| Crystal | Space group | Case | Functional | Remark | Result |
|---|---|---|---|---|---|
| SiO₂ (amorphous, 4.1 surface OH per nm²) | - | N atom (in C6H20AlN3; bonded to H, 2 C and Al) of reacted Al(NMe2)3 (turned into C6H20AlN3 (with H2 from the slab, on O)), surface coverage 0.69 nm⁻² | r²SCAN on r²SCAN+rVV10 geometries | one small patch, and a learned potential made the glass; the surface is metastable, as it has a lower form; other products may be lower | ground-state Bader charge of N -1.29 e; Bader atomic charge q(N) in the core-hole final state, hole charge counted -1.30 e; Bader electrons gained by the adsorbate upon core-hole creation (overestimates the charge transfer) 0.07 |
| pair of neutral Ti and Ga atoms in vacuum | - | lowest state found, referenced to the free atoms | scalar-relativistic ωB97M-V | not checked against measurements | E_int at R = 0.25 Å 7473.7 eV; E_int at R = 0.3 Å 4834.8 eV; E_int at R = 0.35 Å 3307.9 eV; E_int at R = 0.4 Å 2364.7 eV; E_int at R = 0.45 Å 1674.6 eV; E_int at R = 0.5 Å 1183.3 eV |
| HfZrO4 | P21 | interstitial Si, an ordered alloy | G0W0 from r²SCAN + r²SCAN relaxation energies | a lower state may be missing; the host's gap may be too narrow; not converged with the cell's size; not checked against measurements | charge-state transition level (+2/0) referenced to the VBM 4.42 eV; charge-state transition level (0/-2) referenced to the VBM 4.97 eV |
| tetragonal barium metatitanate | - | substitutional Cu on the Ti site (CuTi) | r²SCAN with HSE06 band edges | the perfect host is probably unstable at 0 K; this method missed its lab check on levels | 0–0 transition energy for electron capture starting from charge state -1 2.12 eV; E_rel (e⁻ capture at q = -1) 1.00 eV; average phonon energy for electron capture in charge state -1 65 meV; lower bound on the electron–phonon coupling strength (Huang–Rhys S) for electron capture at defect charge -1 15.5; classical electron capture barrier ΔEb (initial charge -1) 0.32 eV; photoluminescence linewidth at 300 K for recombination of a conduction-band electron with the defect in charge state -1 0.65 eV |
| the aqueous cleavage of the Ge-Si bond of GeH2(SiH3)-SiH3 (a cluster model of SiGe) by HF with HCl | - | 3 further explicit waters, etchant at 1 mol/L, its parts already together, direct path with no adduct | ωB97M-V/SMD//B3LYP-D4 | this method missed its lab check; ωB97M-V's barriers for Ge and SiGe are far above those from measured etch rates | gas-phase electronic energy term in the Gibbs free energy barrier ΔG‡ at 25 °C 84.8 kJ/mol; solvation contribution to the Gibbs free energy of activation (implicit solvent, 25 °C) 48.2 kJ/mol; ZPE contribution to ΔG‡ at 25 °C -5.0 kJ/mol; ΔH_therm contribution to ΔG‡(25 °C) 6.3 kJ/mol; contribution of the entropy of activation to ΔG‡ at 25 °C (−TΔS‡) 38.6 kJ/mol |
| Si dangling bond (backed by three N) with added Cl near the interface of SiO2 on Si3N4 | - | d_int = 6.8 Å (in a-Si₃N₄, from interface #1) | TASK | one site in one model; one charge is only metastable; the glass itself may hold the carrier; a lower structure may be missing; the same calculation in HSE06 missed its lab check | E(+1/0) − EV, with EV of amorphous Si₃N₄ -0.32 eV |
| antimony incorporated at one Si lattice site 0.4 Å beneath the ZrSi₂(021) surface (Si-terminated) | - | axes c < a < b | rev-vdW-DF2 | - | Sb height above the topmost atoms of the clean surface -0.01 Å; Sb displacement from the ideal lattice site 0.40 Å; r(Sb–nearest Si) 2.80 Å; r(Sb–nearest Zr) 2.96 Å; AIM atomic charge q_Sb -0.45 e; maximum displacement of the host atoms 0.05 Å |
| the gas-phase dissociative electron attachment e⁻ + Hhfac → CF3C(O)CHC(CF2)OH⁻ + F | - | parent molecule: hexafluoroacetylacetone (enol) | B2GP-PLYP-D3(BJ)//ωB97X-D3(BJ) | not checked against measurements | 0 K thermochemical limit for the reaction 1.98 eV |
| Si(100)-(2×1), with one H on each dimer atom | - | reaction Si-H* + TaCl5 → Si-TaCl4* + HCl (ligand exchange on a hydrogen-ended surface), 1.18 nm² cell | r²SCAN+rVV10 | not checked against measurements | adsorption energy prior to reaction (negative values indicate binding) -0.77 eV; ΔE from infinitely separated reactants to infinitely separated products 0.57 eV; energy change on going from infinitely separated reactants to surface-bound products, before any desorb 0.39 eV; desorption energy E_des of the gaseous product 0.18 eV |
| SiCl₄ on clean amorphous Al₂O₃ | - | not dissociated, surface concentration 0.90E14 cm-2 | HSE06-D3//r²SCAN+rVV10 | not checked against measurements; one small patch, and a learned potential made the glass; at best metastable, as a reacted form is lower in r2SCAN+rVV10 | adsorption energy E_ads (negative = exothermic) -0.80 eV |
| HF-induced splitting of SiH(OH)₂-GeH₃ (SiGe model cluster) at its Si–Ge bond under aqueous conditions | - | 3 additional explicit water molecules, 1 M etchant, associative mechanism | ωB97M-V/SMD//B3LYP-D4 | this method missed its lab check; ωB97M-V's barriers for Ge and SiGe are far above those from measured etch rates | maximum Gibbs energy rise from the reactants or any minimum to a later transition state at 25 °C 53.5 kJ/mol; log10(k_Eyring/s⁻¹) per bond at 25 °C with 1 mol/L etchant 3.4; log10 of the dilute-limit bimolecular TST rate constant per bond in M⁻¹ s⁻¹ at 25 °C 3.4 |
| AA-stacked bilayer WSe₂ (parallel, AbA AbA) | - | in-plane lattice strained -2% along both axes, site letters run upward, cations lowercase and anions uppercase | HSE06-D3(BJ) on r²SCAN+rVV10 geometries | not checked against measurements; sensitive to the layer spacing, which this method didn't relax | energy measured from that of the AbA BcB registry 131.91 meV per unit cell |
| initially bare anatase TiO2(101), after replacing 5.2 O per nm² by S | - | lateral cell area of 1.16 nm² | HSE06//r²SCAN+rVV10 | - | highest occupied state of the slab's upper half relative to the vacuum level -7.46 eV; conduction band edge of the slab's upper half on the absolute (vacuum) scale -5.36 eV |
| substitutionally doped 2H-MoSe₂ (P63/mmc, As on Se, site fraction 6.25%, N_As = 2.0×10²¹ cm⁻³) | - | layered bulk crystal, periodic neutral dopants, pristine r2SCAN+rVV10 cell, no SOC | HSE06 on r²SCAN+rVV10 geometries | not checked against measurements | rigid-band EV − EF of the undoped host at the same hole density 0.461 eV; N(EF) of the undoped host with rigid bands at the same hole concentration 1.3e+22 per eV per cm³ |
| gaseous BH2Ph | - | - | PBE0-D3(BJ) | - | μ 1.73 D; E_HOMO -7.58 eV; calculated energy difference between the LUMO and the HOMO 5.56 eV; zero-point vibrational correction 293.7 kJ/mol; standard-state entropy at 298 K 313 J/(mol K); harmonic frequency of the strongest IR band 2571 cm-1 |
| zinc blende indium monophosphide | - | substitutional H on the P site (HP), charge q = 0, off-site relaxation of H, quasi-interstitial beside the vacant site | HSE06 (partly with r²SCAN force constants) + T-matrix | not checked against measurements | ν_res for phonon scattering 3.1 THz |
| amorphous InGaZnO4 | - | O atom (bonded to 1 In, 1 Ga and 2 Zn at 1.92 to 2.13 Å), defect-free, quenched sample 7 | HSE06 on r²SCAN geometries | such values missed their lab check; a learned potential made the glass | electric quadrupole coupling constant C_Q of the O-17 nucleus 1.69 MHz |
| polar orthorhombic (Pca21) ZrO2 with Ba on 3.12% of the cation sites and compensating vacancies on 1.56% of the O sites | - | (111) film at +2% biaxial strain, one quasi-random Zr31BaO63 cell, single domain, axis 1 the long one and 3 along the polarization as counted from fluorite | PBEsol | not checked against measurements | elastic tensor component C44 72 GPa; elastic tensor component C55 59 GPa; elastic tensor component C66 90 GPa |
| N_O in amorphous In-Ga-Zn-O (In:Ga:Zn = 1:4:1) | - | mean over 5 sites with 3 Ga around the defect's anion, Fermi level at the conduction band minimum, against ½N2 and ½O2 | HSE06 | a learned potential made the glass; not checked against measurements, and a related check on crystals missed; a single hole may be bound too weakly | charged-state formation energy (q = 0) 4.67 eV |
| an isolated pair of neutral Ar and Tc atoms | - | lowest electronic state found, head-on collision, by centre-of-mass energy | scalar-relativistic CCSD(T) | not checked against measurements | apsis of the collision at 1 eV 2.358 Å; apsis of the collision at 3 eV 1.996 Å; apsis of the collision at 10 eV 1.637 Å; apsis of the collision at 30 eV 1.344 Å; apsis of the collision at 100 eV 1.042 Å; apsis of the collision at 300 eV 0.806 Å |
| MoHO₂Cl* + H* → MoO₂Cl* + H₂* on Mo(110) | - | - | harmonic transition-state theory on optB88-vdW//rev-vdW-DF2 | the same calculation in rev-vdW-DF2 missed its lab check on barriers | log10 of the forward rate coefficient in s⁻¹ per surface site at 200 °C, for unit coverages of the reactants 0.3; log10 of the forward rate coefficient in s⁻¹ per surface site at 300 °C, for unit coverages of the reactants 2.6; log10 of the forward rate coefficient in s⁻¹ per surface site at 400 °C, for unit coverages of the reactants 4.3; log10 of the reverse rate coefficient in s⁻¹ per surface site at 300 °C, for unit coverages of the reacting species 8.9 |
| SiClCH2CHCH2 adsorbed on Ni/Si-terminated NiSi(111) | - | - | rev-vdW-DF2 | this method missed its lab check; the surface itself rearranges | formation energy with CH₄(g), SiH₄(g), HCl(g) and H₂(g) as reference species 0.00 eV |
| reaction Ir(Cp)* + H* → Ir* + CpH* on Ir(211) | - | - | optB88-vdW//rev-vdW-DF2 | this method puts whole depositions too far uphill | surface reaction energy ΔE, each adsorbate in its own cell 0.20 eV |
| the (22-43) twin boundary in WC-type MoP | - | - | r²SCAN + Landauer transport | this method missed its lab check on pure metals' clean boundaries | specific resistance (resistance × area) 2.23 fΩ m²; electron reflection coefficient R (mean) 60.1 %; conductance per area from the Landauer formula 0.2693 ×10¹⁵ S/m² |
| gas-phase reaction e + VOCl → VCl + O⁺ + 2e | - | - | ωB97M-V//ωB97X-D3(BJ) | not checked against measurements | 0 K thermochemical limit for the reaction 20.09 eV |
| amorphous Si3N4 with 4.3 NH2 and 4.3 NH per nm² | - | reaction N-H* + Ru(tmm)(CO)3 → N-Ru(CO)3(tmm·H)* (Ru(tmm)(CO)3 = tricarbonyl(trimethylenemethane)ruthenium) at a full inhibitor layer of butanal (bound by butanal → C4H8O*; 0.9 per nm²), 1.16 nm² cell, gas at 10 Pa | transition-state theory on rev-vdW-DF2//r²SCAN+rVV10 | not checked against measurements; from a constrained structure, not a true saddle; its edge-sharing tetrahedra may be unusually reactive; one patch of a glass that a learned potential made; the product can fall back, so it assumes a further step that takes 1 s; the slab has a lower form; the true top may be higher; with estimated vibrations | common logarithm of the net per-site reaction rate in s⁻¹ at 150 °C, competition from other reactions ignored -11.6; common logarithm of the net per-site reaction rate in s⁻¹ at 250 °C, competition from other reactions ignored -12.0; common logarithm of the net per-site reaction rate in s⁻¹ at 350 °C, competition from other reactions ignored -12.2 |
| the reaction Al(N(CH3)2)3* + Ta(CH3)3Cl2* → Al(N(CH3)2)3Cl* + Ta(CH3)3Cl* on Al-terminated Al3Ta(110) | - | - | harmonic transition-state theory on optB88-vdW//rev-vdW-DF2 | the same calculation in rev-vdW-DF2 missed its lab check on barriers; an adsorbed state has a lower form, perhaps behind a barrier | log10 of the forward rate coefficient in s⁻¹ per surface site at 200 °C, for unit coverages of the reactants 4.4; log10 of the forward rate coefficient in s⁻¹ per surface site at 300 °C, for unit coverages of the reactants 5.3; log10 of the forward rate coefficient in s⁻¹ per surface site at 400 °C, for unit coverages of the reactants 6.0 |
| dimerized Ge(100)-(2×1), θ(H) = 1 ML, one H on every dimer atom | - | reaction Ge-H* + HfCl4 → Ge-Cl* + HfHCl3 (ligand's swap with surface hydrogen), 1.28 nm² slab cell | r²SCAN+rVV10 | - | transition-state interatomic distance of the Ge–Cl bond made in the reaction 2.43 Å; transition-state interatomic distance of the Hf–H bond made in the reaction 1.88 Å; d(Ge–H) at the TS (bond cleaved) 2.09 Å; d(Hf–Cl) at the TS (bond cleaved) 2.57 Å; lower bound on the imaginary frequency of the transition state 55 cm-1 |
| amorphous In-Ga-O with In:Ga = 1:1 | - | In atom (bonded to 6 O; 3.92 Å from the defect) at interstitial H (charge -1; as H on metal; nearest metals In at 1.8 Å, Ga at 2.1 Å, In at 2.3 Å, Ga at 3.3 Å and In at 3.4 Å) | HSE06 on r²SCAN geometries | such values missed their lab check, which had only other elements; a learned potential made the glass; usually not the lowest form at this charge | ¹¹⁵In nuclear quadrupole coupling constant (C_Q) -233 MHz |
| heavily bismuth-doped SiGe (F-43m, 1.5×10²¹ dopant atoms/cm³ on 6.25% of the germanium sites) | - | ordered alloy supercell, periodic charge-neutral doping, pristine r2SCAN lattice constants, SOC not included | TASK on r²SCAN geometries | the same calculation in HSE06 missed its lab check | optical effective mass m*_opt from rigidly filling the undoped host's conduction band with as many electrons 0.383 m₀; unscreened ħω_p (undoped host, rigid bands, same electron concentration) 2.30 eV |
| orthorhombic zirconium(IV) oxide | No. 29 | interstitial Co (Coᵢ) | r²SCAN with HSE06 band edges | a lower state may be missing; less sure for a partly filled d or f shell; the carriers may be the host's own; a charge may not be stable; the host's gap may be too narrow | charge-state transition level (+4/+3) referenced to the VBM 0.53 eV; charge-state transition level (+4/+3) under the CBM 4.96 eV |
| gaseous nBuOH | - | name: 1-butanol | r²SCAN-D4//ωB97X-D3(BJ) | not checked against measurements | adiabatic ionization energy (AIE) including structural rearrangement of the cation 9.17 eV |